* Ti2PdSi2 in P4/mbm, neutral Si-on-Pd antisite, 30-atom cell, from the pure elements: r²SCAN defect formation enthalpy ΔHf 1.8 eV
* In4Ga4As7Sb in Pm, neutral In vacancy (site 4 of 4), 32-atom cell, from the pure elements: PBEsol (remark: doubtful) defect formation enthalpy ΔHf 2.8 eV
* Pd3Sb2S2 in I213, neutral B interstitial, 28-atom cell, from the pure elements: vdW-DF (remark: doubtful: it includes the strain energy of another functional's geometry) defect formation enthalpy ΔHf 2.1 eV
* rhombohedral BSiPN4 in #146, neutral V_P, 49-atom cell, from the pure elements: HSE06 (remark: doubtful: it includes the strain energy of another functional's geometry) defect formation enthalpy ΔHf 8.6 eV
* orthorhombic Ti5TaAl6 in #65, neutral Al_Ti (next to 8 Al, 1 Ta and 3 Ti), 36-atom cell, from the pure elements: HSE06 (remark: doubtful: it includes the strain energy of another functional's geometry) defect formation enthalpy ΔHf 0.4 eV
* tetragonal La2Ag3Zn4In in #115, neutral La_Ag (4-fold site), 30-atom cell, from the pure elements: BEEF-vdW (remark: doubtful: it includes the strain energy of another functional's geometry) defect formation enthalpy ΔHf 1.1 eV
* rhombohedral BaTl2Cr2O8 in #166, neutral Tl_Cr, 26-atom cell, from the pure elements: PBEsol (remark: doubtful: the cell isn't fully relaxed) defect formation enthalpy ΔHf 10.8 eV
* orthorhombic RhNi4CuAl6 in #38, neutral V_Ni (site 4 of 4), 24-atom cell, from the pure elements: rVV10 (remark: doubtful: it includes the strain energy of another functional's geometry) defect formation enthalpy ΔHf 1.2 eV
* tetragonal Si7C in #121, neutral V_Si (site 1 of 3), 32-atom cell, Si-rich: HSE06 (remark: doubtful: it includes the strain energy of another functional's geometry) defect formation enthalpy ΔHf 3.9 eV
* triclinic InTaOBr4 in #1, neutral H_i, 28-atom cell, from the pure elements: r²SCAN+rVV10 defect formation enthalpy ΔHf 0.9 eV
* monoclinic Ag2Te3Mo3O16 in #5, neutral V_O (site 4 of 8), 24-atom cell, from the pure elements: LAK (remark: doubtful: it includes the strain energy of another functional's geometry) defect formation enthalpy ΔHf 3.1 eV
* tetragonal La2VPt3Si4 in #115, neutral Si_Pt (5-fold site), 30-atom cell, from the pure elements: PBEsol defect formation enthalpy ΔHf 1.5 eV